Calculated properties

HSE06 predicts that TaWNb2Si4P4 in I4mm has a density of states N(E) averaged over approximately EF ± 0.4 eV of 0.175 states/eV per atom.
When ZnTe (F-43m) is measured, the electron affinity is 3.5 eV (approximate value). r2SCAN gives a (11-20) slab of zinc telluride in P6_422 (5.0 Å thick film) a conduction band minimum below the vacuum level of 3.70 eV.
HSE06 gives a (010) slab of MnRhP in Pnma (7.2 Å thick film) a theoretical electronic band gap of 0.00 eV.
mTASK predicts that KNaMnH6 in F-43m has an electron band mass of 0.92 m_0.
r2SCAN+rVV10 predicts that O_i (q = 0) in BaNi4Au8 in I4/mmm (26-atom simulation cell, with respect to the elemental phases) (remark: doubtful: it includes the strain energy of another functional's geometry) has a defect formation energy of -0.26 eV.
r2SCAN predicts that Mo substituting for Ti in MoSi2-type Ti2Pd in I4/mmm (1 in 18) (remark: doubtful) has a substitutional energy of 1.09 eV.
PBEsol gives the (110) surface of Hf2VZn in P4/mmm (16.2 Å film) (remark: doubtful) a net magnetic moment μ of 0.10 μB/atom.
r2SCAN predicts that a neutral H interstitial in Cd7S6Se in R3m (42-atom cell) has a largest displacement of a host atom of 0.744 Å.